## chalcopyrite CdSnAs2
r²SCAN results
shear modulus (Hill average): 25.58 GPa
Young's modulus (Hill average): 66.46 GPa
elastic constant C11: 77.58 GPa
elastic constant C12: 43.81 GPa
elastic constant C13: 44.44 GPa
elastic constant C33: 75.45 GPa
observed: Young's modulus 75 GPa